With r2SCAN on HSE06 geometries, we obtain for the Be–H complex (Be_Ga–H_i) in monoclinic gallium(III) oxide (charge +1, spin 1/2, on the Ga site with 4 O at a mean 1.84 Å, about C1 symmetry, nucleus: Ga with 4 O at 1.82 to 1.87 Å, 3.36 Å from the atom with the most spin) (remark: the isotropic part lacks core polarization; in a test radical the isotropic part was over 25% off the all-electron value) an isotropic ⁶⁹Ga hyperfine coupling a of -32.7 MHz and an axial ⁶⁹Ga hyperfine coupling b (A∥ = a + 2b) of 0.64 MHz.

Calculations on the Mn–F complex (Mn_Ga–F_i) in wurtzite gallium nitride (P6_3mc) (charge +2, spin 1/2, about Cs symmetry, nucleus: Ga with 4 N at 1.93 to 1.99 Å, 3.19 Å from the atom with the most spin, mean of 2 alike) with HSE06 (remark: may be spin-contaminated; the isotropic part lacks core polarization) yield an isotropic ⁶⁹Ga hyperfine coupling a of 49.4 MHz and an axial ⁶⁹Ga hyperfine coupling b (A∥ = a + 2b) of 3.83 MHz.

With r2SCAN on HSE06 geometries, we obtain for the Ga–H complex (Ga_As–H_i) in ZB gallium arsenide (charge 0, spin 1/2, about Cs symmetry, nucleus: Ga with 4 As at 2.45 to 2.47 Å, 6.22 Å from the atom with the most spin, mean of 2 alike) (remark: the isotropic part lacks core polarization; in a test radical the isotropic part was over 25% off the all-electron value) an isotropic ⁶⁹Ga hyperfine coupling a of 30.7 MHz and an axial ⁶⁹Ga hyperfine coupling b (A∥ = a + 2b) of 5.91 MHz.

Calculations on Ga on Al's site next to Ge on Al's site in wurtzite AlN (P63mc) (charge 0, spin 1/2, about Cs symmetry, nucleus: Ga with 4 N at 1.93 to 1.98 Å, part of the defect, 3.21 Å from the atom with the most spin) with PBEsol on HSE06 geometries (remark: this charge is never the stable one; rough, as it's sensitive to the k-mesh; the isotropic part lacks core polarization) yield an isotropic ⁶⁹Ga hyperfine coupling a of 9.64 MHz and an axial ⁶⁹Ga hyperfine coupling b (A∥ = a + 2b) of 0.32 MHz.